r2SCAN+U predicts that orthorhombic In2AuEu in Cmcm, #63 has an average on-site plus induced spin moment μs per Eu of 7.18 μ_B.
r2SCAN meta-GGA gives monoclinic Zn3AuZr in P21/m, #11 (remark: metallic, and in good metals electrons carry most of the heat) a bulk/shear modulus ratio of 2.47, a compressional wave velocity of 4.37 km s⁻¹, a transverse acoustic velocity of 2.24 km s⁻¹, a mean acoustic wave velocity of 2.51 km s⁻¹, a Debye temperature of 295 K and a κph,min of 0.77 W/(m·K).
r2SCAN meta-GGA predicts that triclinic Ag6SeSCl2 in P1, #1 has a mean Ag Bader volume of 20.0 Å³, a mean Se Bader volume of 24.7 Å³, a mean S Bader volume of 21.1 Å³ and a mean Cl Bader volume of 24.8 Å³.
r2SCAN meta-GGA predicts that triclinic Ti3Sc4O12 in P1, #1 has a mh* (40° from b*) of 1.7 m0, a hole mass mh at 46° off the b-axis of 4.2 m0 and an effective mass of holes at 28° to the ab-plane normal of 7.0 m0.
r2SCAN meta-GGA gives orthorhombic IrNiCrV in Pmmm, #47 a reflectivity at 450 nm of 66 %, a reflectivity at 550 nm of 66 %, a reflectivity at 633 nm of 63 % and a reflectivity at 650 nm of 63 %.
r2SCAN meta-GGA predicts that monoclinic Al9Ni3Ba2 in C2/c, #15 has a mean Ba Bader volume of 23.5 Å³, a mean Ni Bader volume of 22.6 Å³ and a mean Al Bader volume of 15.1 Å³.
r2SCAN meta-GGA gives hexagonal NiLaSb in P-6m2, #187 an E_f of -0.95 eV per atom.
r2SCAN meta-GGA predicts that orthorhombic Pu2CuLiO8 in Cmmm, #65 has a calculated electronic band gap of 0.00 eV.
r2SCAN+rVV10 predicts that hexagonal TiBaTe3 in P63/mmc, #194 has a Te 5p PDOS per atom integrated over occupied states of 4.7 and an occupied Te 5p band center relative to the Fermi level of -2.56 eV.
r2SCAN+rVV10 predicts that monoclinic IrAg2LiF8 in P2/m, #10 has a magnitude of the Ag spin magnetic moment with spin-orbit coupling of 0.27 μ_B.
r2SCAN meta-GGA predicts that trigonal CeLaO2S in P3m1, #156 has an electron DOS effective mass of 2.7 m0, a conduction band effective density of states Nc at 300 K of 1.1e+20 cm^-3, a ΔE to next CB (same spin) of 0.34 eV, a ΔE from CBM to opposite-spin CBM of 0.26 eV, an effective hole mass of 48 m0 and a hole density-of-states effective mass of 19 m0.
r2SCAN+rVV10 predicts that monoclinic VMnS4 in P2/m, #10 has an absorptive part of the interband relative permittivity at 0.5 eV of 35, an absorptive part of the interband relative permittivity at 0.75 eV of 16, an absorptive part of the interband relative permittivity at 1 eV of 9.8, an absorptive part of the interband relative permittivity at 1.25 eV of 9.9, an absorptive part of the interband relative permittivity at 1.5 eV of 10 and an absorptive part of the interband relative permittivity at 2 eV of 10.
r2SCAN meta-GGA gives rhombohedral strontium nitride chloride in R-3m, #166 an electron DOS effective mass of 1.3 m0, a conduction band effective density of states Nc at 300 K of 3.7e+19 cm^-3, a gap to the next-higher conduction band of 2.01 eV, an effective hole mass of 12 m0, a hole density-of-states effective mass of 22 m0 and a valence band effective density of states Nv at 300 K of 2.6e+21 cm^-3.
r2SCAN+rVV10 predicts that InCrSe3 in P21/m has a largest magnetic moment from the spin density integrated over an atomic sphere of 2.92 μ_B.
r2SCAN meta-GGA gives monoclinic PtPd4V in P2/m, #10 an atomic volume of 14.8 Å³ per atom.
r2SCAN meta-GGA gives ZrNiSb in F-43m a minimum Ni–Sb interatomic distance of 2.65 Å and a minimum Zr–Ni interatomic distance of 2.65 Å.